Computed values

With r2SCAN+rVV10, we obtain for Zr(NEtMe)4 adsorbed on bare Si0.5Ge0.5(100), with buckled dimers (p(2×2)) (coverage 0.41 per nm², intact) (remark: partly dissociated, with a bond stretched by over 18%; one random arrangement of the alloy) a deformation energy of the surface of 0.87 eV, a ΔE_def of the adsorbate of 3.09 eV, an interaction energy between the distorted adsorbate and distorted surface of -7.87 eV and a non-local van der Waals contribution to the adsorption energy of -1.01 eV.

With r2SCAN+rVV10, we obtain for HBr adsorbed on bare Si(111), with adatoms and rest atoms (2×2) (coverage 0.65 per nm², intact) (remark: at best metastable, as a reacted form is lower in r2SCAN+rVV10) a deformation energy of the surface of 0.06 eV, a ΔE_def of the adsorbate of 0.40 eV, an interaction energy between the distorted adsorbate and distorted surface of -0.89 eV, a non-local van der Waals contribution to the adsorption energy of -0.08 eV, a ΔE_ZPE on adsorption of -0.02 eV and a top harmonic vibrational wavenumber of the adsorbate of 912 cm⁻¹.

Calculations on SiMe4 adsorbed on bare β-Si3N4(0001) (0.67 intact molecules per nm²) with r2SCAN+rVV10 (remark: the surface is metastable, as it has a lower form; at best metastable, as a reacted form is lower in r2SCAN+rVV10) yield a deformation energy of the surface of 0.43 eV, a ΔE_def of the adsorbate of 0.80 eV, an interaction energy between the distorted adsorbate and distorted surface of -2.42 eV and a non-local van der Waals contribution to the adsorption energy of -0.38 eV.

Calculations on MgCp2 adsorbed on GaN(0001), with NH2 on three in four of the top Ga atoms and NH3 on the rest (coverage 0.95 per nm², intact) with r2SCAN+rVV10 (remark: the slab has an unscreened polarization field) yield a deformation energy of the surface of 0.00 eV, a ΔE_def of the adsorbate of 0.01 eV, an interaction energy between the distorted adsorbate and distorted surface of -0.52 eV and a non-local van der Waals contribution to the adsorption energy of -0.37 eV.

Calculations on ZrCl4 adsorption on fluorinated rutile-phase GeO2(110) (5.6 F_t and 5.6 F_br per nm²) (0.93 intact molecules per nm²) with r2SCAN+rVV10 yield a deformation energy of the surface of 0.06 eV, a ΔE_def of the adsorbate of 0.31 eV, an interaction energy between the distorted adsorbate and distorted surface of -0.97 eV, a non-local van der Waals contribution to the adsorption energy of -0.40 eV, a ΔE_ZPE on adsorption of 0.02 eV and a top harmonic vibrational wavenumber of the adsorbate of 413 cm⁻¹.

Calculations on SiHMe3 adsorbed on bare GaAs(110) (coverage 0.74 per nm², intact) with r2SCAN+rVV10 yield a deformation energy of the surface of 0.07 eV, a ΔE_def of the adsorbate of 0.06 eV, an interaction energy between the distorted adsorbate and distorted surface of -0.82 eV and a non-local van der Waals contribution to the adsorption energy of -0.29 eV.

With r2SCAN+rVV10, we obtain for InMe3 adsorbed on fluorinated MgO(111), with 13.1 bridging F per nm² (1.09 intact molecules per nm²) a deformation energy of the surface of 0.02 eV, a ΔE_def of the adsorbate of 0.01 eV, an interaction energy between the distorted adsorbate and distorted surface of -0.50 eV and a non-local van der Waals contribution to the adsorption energy of -0.31 eV.

With r2SCAN+rVV10, we obtain for ZrCl4 adsorbate on bixbyite Y2O3(111) bearing 9.3 F per nm² from fluorination (0.52 intact molecules per nm²) (remark: one of several forms of this termination) a deformation energy of the surface of 1.60 eV, a ΔE_def of the adsorbate of 2.14 eV, an interaction energy between the distorted adsorbate and distorted surface of -6.45 eV, a non-local van der Waals contribution to the adsorption energy of -0.49 eV, a ΔE_ZPE on adsorption of 0.03 eV and a top harmonic vibrational wavenumber of the adsorbate of 401 cm⁻¹.

With r2SCAN+rVV10, we obtain for OH adsorbed on hydroxylated α-Al2O3(0001), with 5.1 terminal OH and 5.1 bridging OH per nm² (0.73 intact molecules per nm²) (remark: the gap nearly closes, so it's sensitive to the cell and method; at best metastable, as a reacted form is lower in r2SCAN+rVV10; a bond of the surface opens) a deformation energy of the surface of 2.90 eV, a ΔE_def of the adsorbate of 0.01 eV, an interaction energy between the distorted adsorbate and distorted surface of -4.24 eV, a non-local van der Waals contribution to the adsorption energy of -0.13 eV, a ΔE_ZPE on adsorption of 0.15 eV and a top harmonic vibrational wavenumber of the adsorbate of 3922 cm⁻¹.

Calculations on InMe3 adsorbed on bare amorphous HfO2 (coverage 0.84 per nm², intact) with r2SCAN+rVV10 (remark: one small patch, and a learned potential made the glass; at best metastable, as a reacted form is lower in r2SCAN+rVV10) yield a deformation energy of the surface of 0.98 eV, a ΔE_def of the adsorbate of 1.23 eV, an interaction energy between the distorted adsorbate and distorted surface of -4.07 eV and a non-local van der Waals contribution to the adsorption energy of -0.59 eV.

With r2SCAN+rVV10, we obtain for GaMe3 adsorbed on fluorinated wurtzite ZnO(0001), with 5.6 bridging F per nm² (0.92 intact molecules per nm²) (remark: the slab has an unscreened polarization field) a deformation energy of the surface of 0.20 eV, a ΔE_def of the adsorbate of 0.29 eV, an interaction energy between the distorted adsorbate and distorted surface of -1.83 eV and a non-local van der Waals contribution to the adsorption energy of -0.43 eV.

Calculations on ZrCl4 adsorbed on a diamond (111) slab with each outermost C capped by one H (1.14 intact molecules per nm²) with r2SCAN+rVV10 yield a deformation energy of the surface of 0.00 eV, a ΔE_def of the adsorbate of 0.00 eV, an interaction energy between the distorted adsorbate and distorted surface of -0.40 eV, a non-local van der Waals contribution to the adsorption energy of -0.33 eV, a ΔE_ZPE on adsorption of 0.01 eV and a top harmonic vibrational wavenumber of the adsorbate of 426 cm⁻¹.